dinickel silicide (Ni2Si) [Pnma], random substitution of silicon by chlorine, 6.2 defects per 100 lattice sites, i.e. 19% of the Si sublattice | GGA-PBEsol (remark: many defects may have changed form on relaxing) | ρ_calc: 7.34 g/cm^3 | volume change relative to the perfect crystal with the same number of lattice sites (uncertainty at least 0.5 percentage points): 4.7 %
Si-doped wurtzite AlN with Si on 6.25% of cation sites and charge-compensating vacancies on 2.08% of cation sites, (0001) film, +1% biaxial strain, Al44Si3N48 SQS cell, homogeneous polarization switching via the h-BN-like structure | r²SCAN (remark: not checked against measurements) | energy barrier for polarization reversal: 344.0 meV per formula unit | energy of the switched state referenced to the as-built state, dopants staying on the same sites: -0.3 meV per formula unit | ½ΔP on switching, c-axis component: 131.8 μC/cm2
reaction SiCl4* → SiCl3* + Cl* on Si-terminated tetragonal MoSi2(112) precovered with 3.6 (Cp) per nm², in-plane cell area 1.65 nm² | harmonic transition-state theory on optB88-vdW//rev-vdW-DF2 (remark: the same calculation in rev-vdW-DF2 missed its lab check on clean surfaces' barriers; the barrier may be too high, as the path starts above the reactants' lowest state; the layer rearranges into a higher form than its reference, and a lower one may exist; the search may have missed a lower arrangement of the layer; the saddle is mainly another motion than the bond's breaking; may be too fast, as any rise to the separated fragments isn't counted) | log10 of the forward rate constant in s⁻¹ at 200 °C: -18.0 | log10 of the forward rate constant in s⁻¹ at 300 °C: -12.8 | log10 of the forward rate constant in s⁻¹ at 400 °C: -9.1 | log10 of the reactive uptake coefficient at 300 °C, excluding site blocking by the layer: -24.3
gaseous W(CO)3, name: tricarbonyltungsten | binary-encounter-Bethe (BEB) theory on G0W0 levels//ωB97X-D3(BJ) (remark: not checked against measurements) | total electron-impact ionization cross section Q_ion(50 eV): 15.4 Å² | total electron-impact ionization cross section Q_ion(70 eV): 16.4 Å² | total electron-impact ionization cross section Q_ion(100 eV): 16.2 Å² | total electron-impact ionization cross section Q_ion(200 eV): 13.2 Å² | total electron-impact ionization cross section Q_ion(500 eV): 8.00 Å² | total electron-impact ionization cross section Q_ion(1000 eV): 4.91 Å²
elementary step Pt(CO)2* + * → Pt(CO)* + CO* on Pt(111) | harmonic transition-state theory on RPBE//rev-vdW-DF2 | log10 of the forward rate constant in s⁻¹ at 200 °C: 10.4 | log10 of the forward rate constant in s⁻¹ at 300 °C: 10.8 | log10 of the forward rate constant in s⁻¹ at 400 °C: 11.1 | 300 °C reverse rate constant per site at unit coverages, log10(k/s⁻¹): 10.0
clean (110) face of InAs, reaction PH2C(CH3)3(g) → PHC(CH3)3* + H* (dissociative adsorption; PHC(CH3)3 goes to the In atom and H to the As atom) at two bonded surface atoms (bare In and bare As), A = 1.57 nm² per surface cell | ωB97M-V//r2SCAN+rVV10 (remark: r2SCAN+rVV10 missed its lab check on barriers) | energy barrier measured from the adsorbed state: 1.80 eV | ETS − E(separated reactants): 0.67 eV | barrier for the reverse reaction: 1.28 eV
first intermediate in the aqueous cleavage of the Si-N bond of SiF2-NH in the ring SiF2NH(SiH2NH) (a cluster model of silicon nitride) by HF2⁻, 3 further explicit waters, etchant at 1 mol/L, associative path; at this point: adduct | B3LYP-D4/C-PCM | distance between the central Si and the leaving N: 1.864 Å
C diffusion along the coincidence interface of Cu(111) with Ti(0001), matched at 4:3 surface cells, rotated by 30°, Ti strained by -0.6% and -0.6% | GGA-PBEsol (remark: the same calculation in r2SCAN missed its lab check; an idealized interface) | relative energy of substitutional C, referenced to the most stable C state there: 0.83 eV
gaseous ReO2Cl, name: chlorodioxorhenium | G0W0@ωB97X-D3(BJ)//ωB97X-D3(BJ) (remark: not checked against measurements) | electron binding energy of occupied level 7, numbered downward from the highest with degenerate levels taken together: 15.3 eV | electron binding energy of occupied level 8, numbered downward from the highest with degenerate levels taken together: 15.8 eV | electron binding energy of occupied level 9, numbered downward from the highest with degenerate levels taken together: 16.1 eV | electron binding energy of occupied level 10, numbered downward from the highest with degenerate levels taken together: 26.2 eV | electron binding energy of occupied level 11, numbered downward from the highest with degenerate levels taken together: 29.4 eV | electron binding energy of occupied level 12, numbered downward from the highest with degenerate levels taken together: 30.1 eV
vanadium disilicide (VSi2) [P6_222], O at a vacancy trap on the V sublattice, relative to the defect-free crystal, O adjacent to 3 Si, H2O as O source and H2 as by-product, pure V as reservoir for the removed V | r²SCAN (remark: not checked against measurements) | E_sol (no ZPE): 4.13 eV | ZPE-corrected solution energy: 3.91 eV
wurtzite gallium nitride, Ca_Ga–Ca_Ga complex, charge -1, spin 1/2, about Cs symmetry, nucleus: Ga with 4 N at 1.91 to 1.94 Å, 1.91 Å from the atom with the most spin, mean of 2 alike | DD-PBE0 on HSE06 geometries (remark: the isotropic part lacks core polarization) | ⁶⁹Ga isotropic hyperfine coupling: -94.4 MHz | ⁶⁹Ga anisotropic hyperfine parameter b (A∥ = a + 2b): -1.52 MHz
zincblende aluminum arsenide [F-43m], Al_As, overall spin moment 3 μB when the defect charge is +1, 2 μB when it is 0 | HSE (remark: such values missed their lab check) | PL FWHM (0 K, hole capture, initial charge 0): 0.19 eV
ordered Hf0.5Zr0.5O2 [Pc], N_O–Ta_Hf complex, polar o-phase, alternating Hf/Zr (001) layers, q = -2, 4-coordinate O site, defect point group C1 | HSE06 at r2SCAN's lattice | nitrogen–tantalum bond distance in the defect center: 1.974 Å
bilayer of α-In2Se3-type Al2Te3 (fourfold side up) on α-In2Se3-type Al2Te3 (fourfold side down) in AbBcA AcBbA stacking, registry given bottom first, anions in caps | HSE06-D3(BJ) on r2SCAN+rVV10 geometries (remark: not checked against measurements; sensitive to the layer spacing, which this method didn't relax) | total energy relative to the AbBcA BaCcB stacking: 159.04 meV per unit cell
the aqueous cleavage of the Si-O bond of SiF3-OSiH3 (a cluster model of SiO2) by F⁻, no further explicit waters, etchant at 1 mol/L, associative path | r2SCAN-D4/SMD//B3LYP-D4 (remark: this method missed its lab check; no saddle was found, so a constrained structure stands in for it; with so few waters the separated reactants lie too high, so the etchant seems too reactive) | Gibbs energy at 25 °C of the second transition state, where the silicon–oxygen bond breaks, referenced to infinitely separated reactants: 21.1 kJ mol⁻¹
SiH2I2 on the fluorinated (111) surface of bixbyite In2O3 carrying 3.4 bridging F atoms per nm², molecular adsorption, coverage 0.56 nm⁻² | r2SCAN+rVV10 (remark: partly dissociated, with a bond stretched by over 18%; at best metastable, as a reacted form is lower in r2SCAN+rVV10; a bond of the surface opens) | shortest bond from adsorbate I to surface In: 2.86 Å | shortest bond from adsorbate Si to surface F: 1.61 Å | largest change in I–Si bond distance upon adsorption: 0.474 Å | largest change in Si–H bond distance upon adsorption: -0.012 Å